First-principles data

tantalum chromium carbide (Ta2Cr2C3) [R-3m, rhombohedral], wavelength: 555, thickness: 200
functional: PBEsol, from the optical spectrum
free-carrier plasma frequency ωp: 3.87 eV

CrB-type YGe
functional: r2SCAN, from the optical spectrum
free-carrier plasma frequency ωp: 3.86 eV

TiMnSn4 intermetallic [P6222, hexagonal]
functional: r2SCAN, from the optical spectrum
free-carrier plasma frequency ωp: 3.20 eV

niobium aluminum carbide (Nb3AlC2) [P63/mmc, hexagonal]
functional: r2SCAN, from the optical spectrum
free-carrier plasma frequency ωp: 2.45 eV

Ta8Ir intermetallic [I4/mmm, tetragonal]
functional: r2SCAN+rVV10, from the optical spectrum
free-carrier plasma frequency ωp: 5.31 eV

rock-salt lanthanum monoselenide [Fm-3m, cubic]
functional: r2SCAN, from the optical spectrum
free-carrier plasma frequency ωp: 5.46 eV

GaSnBi intermetallic [I4mm, tetragonal]
functional: r2SCAN+rVV10, from the optical spectrum
free-carrier plasma frequency ωp: 9.11 eV

TaMnPd6 intermetallic [P4/mmm, tetragonal]
functional: r2SCAN, from the optical spectrum
free-carrier plasma frequency ωp: 3.63 eV

LiSr3Sn intermetallic [Cmcm, orthorhombic]
functional: r2SCAN+rVV10, from the optical spectrum
free-carrier plasma frequency ωp: 2.03 eV

Pr3SbTe2 [Immm, orthorhombic]
functional: r2SCAN+rVV10, from the optical spectrum
free-carrier plasma frequency ωp: 4.62 eV

B2 YMg [Pm-3m]
functional: r2SCAN, from the optical spectrum
free-carrier plasma frequency ωp: 4.11 eV

CrAl7 [Fm-3m]
functional: r2SCAN, from the optical spectrum
free-carrier plasma frequency ωp: 6.70 eV

CdSbP [R3m]
functional: r2SCAN, from the optical spectrum
free-carrier plasma frequency ωp: 6.37 eV

Ti5Si3C [P63/mcm, hexagonal]
functional: r2SCAN, from the optical spectrum
free-carrier plasma frequency ωp: 3.11 eV

Sr4Pt intermetallic [Cmce, orthorhombic]
functional: r2SCAN, from the optical spectrum
free-carrier plasma frequency ωp: 1.99 eV

Mn3Pt5 intermetallic [Cmmm, orthorhombic]
functional: r2SCAN, from the optical spectrum
free-carrier plasma frequency ωp: 4.51 eV

YNiC2 [Amm2]
functional: r2SCAN, from the optical spectrum
free-carrier plasma frequency ωp: 3.22 eV

nickel platinum boride (Ni3Pt2B2) [C2/c, monoclinic]
functional: r2SCAN, from the optical spectrum
free-carrier plasma frequency ωp: 3.20 eV

MnCo5Ga6 intermetallic [P4/mmm, tetragonal]
functional: r2SCAN, from the optical spectrum
free-carrier plasma frequency ωp: 4.13 eV

Fe2Ni3 [I4/mmm]
functional: r2SCAN, from the optical spectrum
free-carrier plasma frequency ωp: 6.85 eV

niobium telluride (NbTe5) [Cmcm, orthorhombic]
functional: r2SCAN, from the optical spectrum
free-carrier plasma frequency ωp: 3.45 eV

vanadium germanide (V5Ge) [Cmmm, orthorhombic]
functional: r2SCAN, from the optical spectrum
free-carrier plasma frequency ωp: 3.22 eV

L21 AlZrCu2
functional: r2SCAN, from the optical spectrum
free-carrier plasma frequency ωp: 5.47 eV

praseodymium rhodium germanide (PrRh6Ge4) [P-6m2, hexagonal]
functional: r2SCAN, from the optical spectrum
free-carrier plasma frequency ωp: 3.15 eV

scandium rhodium phosphide (ScRh6P4) [P-6, hexagonal]
functional: r2SCAN+rVV10, from the optical spectrum
free-carrier plasma frequency ωp: 2.08 eV

titanium vanadium carbide (TiVC2) [R-3m, rhombohedral], wavelength: 633, thickness: 10
functional: PBEsol, from the optical spectrum
free-carrier plasma frequency ωp: 4.76 eV

K4Nb15O24 [C2/m]
functional: r2SCAN, from the optical spectrum
free-carrier plasma frequency ωp: 1.80 eV

zirconium zinc nitride (Zr4Zn2N) [Fd-3m, cubic]
functional: r2SCAN, from the optical spectrum
free-carrier plasma frequency ωp: 1.69 eV

HfTaTc2 [Fm-3m]
functional: r2SCAN, from the optical spectrum
free-carrier plasma frequency ωp: 6.55 eV

calcium lanthanum telluride (Ca4LaTe5) [I4/m, tetragonal]
functional: r2SCAN, from the optical spectrum
free-carrier plasma frequency ωp: 2.57 eV

titanium niobium carbide (Ti2Nb2C3) [C2/m, monoclinic]
functional: r2SCAN, from the optical spectrum
free-carrier plasma frequency ωp: 3.34 eV

scandium zirconium nitride (Sc2Zr3N4) [C2/m, monoclinic]
functional: r2SCAN, from the optical spectrum
free-carrier plasma frequency ωp: 3.41 eV